{"compound": "CuGaS₂", "space_group": "Pna2₁", "system": "bands: hse06, direction: fastest, kelvin: 300, field: 100, length: 50", "method": "ensemble Monte Carlo (on r²SCAN's valleys corrected by HSE06)", "transient electron drift velocity averaged over the initial 50 nm at 100 kV/cm [10⁷ cm/s]": 2.82, "Monte Carlo electron mobility along the field [cm²/Vs]": 1000}
{"compound": "Mg5Al6O14", "space_group": "P-1", "method": "DD-RSH-CAM", "calculated difference between the lowest direct and fundamental band gaps (E_dir − E_g) in DD-RSH-CAM [eV]": 0.02}
{"compound": "In₅Ta₅O₄(CN₂)F₂₀", "space_group": "P2", "system": "no spin", "method": "HSE06", "calculated minimum direct band gap [eV]": 3.73, "crystal density [g/cc]": 4.52}
{"compound": "Na5VS4", "space_group": "P21/m", "system": "temperature: 300", "method": "Boltzmann equation in r²SCAN", "average relative linewidth ⟨Γ/ω⟩ at 300 K from the r2SCAN phonon Boltzmann equation [%]": 9.32}
{"compound": "CaBeAlSiAs", "space_group": "P3m1", "method": "r2SCAN", "bulk modulus [GPa]": 70}
{"compound": "Cu₈Al", "space_group": "I4/mmm", "system": "spin-orbit: if heavy", "method": "r2SCAN", "electrical resistivity due to phonon scattering at 300 K in the direction of highest conductivity (r²SCAN plus any spin-orbit coupling correction) [μΩ·cm]": 3.10, "ratio of worst-direction to best-direction resistivity in r2SCAN, after any SOC correction": 1.10, "Ziman resistivity ρ_e-ph at T = 77 K [μΩ·cm]": 0.50, "(1/ρ)(dρ/dT) of the phonon-limited resistivity at 300 K in r2SCAN with any SOC correction [% per K]": 0.365, "Drude momentum relaxation time of electrons at 300 K in r2SCAN, with any spin-orbit coupling correction included [fs]": 21.9, "plasma frequency ω_p (r²SCAN, with any spin-orbit correction) [eV]": 8.24}
{"compound": "SrZn₂P₂", "space_group": "P3̄m1", "system": "temperature: 300", "method": "r2SCAN", "r2SCAN-BTE phonon thermal conductivity at 300 K, maximised over all directions [W m-1 K-1]": 9.23, "average LTC at 300 K excluding isotope scattering, from r2SCAN Boltzmann transport calculations [W m-1 K-1]": 8.61, "4-phonon to total scattering rate ratio for heat-carrying modes (phonon BTE, r2SCAN, 300 K) [%]": 10.8, "cutoff MFP giving half of the total lattice thermal conductivity at 300 K by the BTE with the r2SCAN meta-GGA [nm]": 56.5, "a-axis lattice thermal conductivity at 300 K (r2SCAN, phonon BTE) [W m-1 K-1]": 9.23, "r2SCAN lattice thermal conductivity κ_L in the b direction at 300 K from the phonon Boltzmann equation [W m-1 K-1]": 9.23}
{"compound": "La₄BiTe₃", "space_group": "Pm3̄m", "method": "r2SCAN", "formation enthalpy [eV atom⁻¹]": -1.72}
{"compound": "valentinite (Sb₂O₃)", "system": "(110) face", "method": "r²SCAN+rVV10", "specific surface energy [J/m^2]": 0.27}
{"compound": "LuScIr₂", "space_group": "Fm3̄m", "method": "r2SCAN", "resistivity ρ at 300 K [μΩ·cm]": 3.6}
{"compound": "Cs₂HfGe₃O₉", "space_group": "P2₁2₁2₁", "system": "(010) face", "method": "r2SCAN", "valence band maximum below the vacuum level [eV]": 4.73}
{"compound": "NaAu₃Hf₂O₆", "space_group": "C2/m", "system": "(110) face", "method": "r2SCAN", "specific surface energy [J/m^2]": 0.83}
{"compound": "SrAl₂GeO₆", "space_group": "C2/m", "method": "HSE06", "calculated bandgap [eV]": 6.03}
{"compound": "ordered In₀.₅Al₀.₅N", "space_group": "Pna2₁", "method": "r2SCAN", "crystal density [g/cc]": 5.54, "signed distance to the hull of all other phases (positive above) [meV per atom]": 14, "atomization energy per atom [eV atom⁻¹]": 4.74}
{"compound": "Mo₄O₁₁F", "space_group": "Pc", "system": "gap: HSE06, wavelength: 281, period: 113, width: 34, height: 170", "method": "Meep, on r²SCAN+U with the gap of HSE06", "WGP extinction ratio at 281 nm [dB]": 39.4, "wire-grid polarizer transmittance at 281 nm [%]": 40}
{"compound": "YCuZnAs2", "space_group": "P3m1", "method": "r2SCAN", "magnetic moment [Bohr magnetons per atom]": 0.00}
{"compound": "TaIr", "space_group": "P4/mmm", "method": "r2SCAN", "crystal density [g/cc]": 19.58, "signed distance to the hull of all other phases (positive above) [meV per atom]": 1, "atomization energy per atom [eV atom⁻¹]": 8.19, "DOS at the Fermi level [per eV per atom]": 0.68}
{"compound": "HfZn₂Al", "space_group": "P4/mmm", "system": "(101) face", "method": "PBEsol", "vacuum work function [eV]": 4.10}
{"compound": "Zn2SiO4-III", "space_group": "Pnma", "method": "G₀W₀@r²SCAN", "hole Fermi-surface complexity factor from one-shot GW": 1.2, "minimum directional hole effective mass (G₀W₀) [m_e]": 1.21, "G0W0 hole effective mass along the heaviest direction [m_e]": 6.08, "assured hole Fermi-surface complexity factor N_v*K* at the G₀W₀ level": 1.2, "assured hole density-of-states effective mass (G0W0) [m_e]": 2.06}
{"compound": "AgHg₂GaS₄", "space_group": "Pmn2₁", "system": "bands: hse06, direction: fastest, kelvin: 300, field: 100, length: 50", "method": "ensemble Monte Carlo (on r²SCAN's valleys corrected by HSE06)", "maximum electron drift velocity [10⁷ cm/s]": 1.97, "field E at which electron v_d reaches 90% of v_max [kV/cm]": 27, "field E_peak of maximum electron drift velocity [kV/cm]": 36, "relative decrease in electron velocity between the peak-velocity field and twice that field [%]": 32, "drift velocity of electrons in an electric field of 100 kV/cm [10⁷ cm/s]": 1.07, "average energy per electron in an electric field of 100 kV/cm [eV]": 1.165}
{"compound": "Ir3Sn2Bi", "space_group": "P-62m", "system": "(0001) surface", "method": "r2SCAN", "vacuum work function [eV]": 4.45}
{"compound": "AgCuZnSiTe₄", "space_group": "I4̄", "method": "HSE06", "calculated bandgap [eV]": 1.64}
{"compound": "Cs₄Rb₂Ti₂O₇", "space_group": "P2₁/c", "method": "r2SCAN", "calculated bandgap [eV]": 4.06}
{"compound": "wurtzite-derived Mg₂SbN₃", "method": "r²SCAN+rVV10", "V/N [Å3/atom]": 13.4}
{"compound": "Ti₂MnNi₃Sb₃", "space_group": "Imm2", "method": "r2SCAN", "V/N [Å3/atom]": 17.2}
{"compound": "Fe₅AlSi₄", "space_group": "P4/mmm", "method": "anisotropic Eliashberg theory in r²SCAN", "anisotropic Eliashberg T_c (r2SCAN, with any spin-orbit correction) [K]": 0.0}
{"compound": "YGeSbTe₄", "space_group": "Cm", "method": "HSE06", "calculated bandgap [eV]": 0.91}
{"compound": "Li3Mg2Si5", "space_group": "P4/mmm", "method": "r2SCAN", "bulk modulus [GPa]": 58}
{"compound": "K₂GaAlSn₄", "space_group": "Cc", "system": "temperature: 300", "method": "r2SCAN", "lattice thermal conductivity along the c axis at 300 K (BTE, r2SCAN) [W m-1 K-1]": 0.80}
{"compound": "ZnFeO(PO₄)", "space_group": "Cc", "method": "r²SCAN+U", "V/N [Å3/atom]": 11.6}
{"compound": "CuAu₂TaTe₄", "space_group": "P4̄2m", "system": "temperature: 300", "method": "r2SCAN", "r2SCAN-BTE phonon thermal conductivity at 300 K, maximised over all directions [W m-1 K-1]": 2.33, "average LTC at 300 K excluding isotope scattering, from r2SCAN Boltzmann transport calculations [W m-1 K-1]": 2.22, "4-phonon to total scattering rate ratio for heat-carrying modes (phonon BTE, r2SCAN, 300 K) [%]": 13.2, "cutoff MFP giving half of the total lattice thermal conductivity at 300 K by the BTE with the r2SCAN meta-GGA [nm]": 136.4, "a-axis lattice thermal conductivity at 300 K (r2SCAN, phonon BTE) [W m-1 K-1]": 2.16, "r2SCAN lattice thermal conductivity κ_L in the b direction at 300 K from the phonon Boltzmann equation [W m-1 K-1]": 2.16}
{"compound": "MgCdZn2Sb4", "space_group": "P21", "method": "r2SCAN", "modulus of rigidity (G) [GPa]": 26, "Young modulus [GPa]": 66}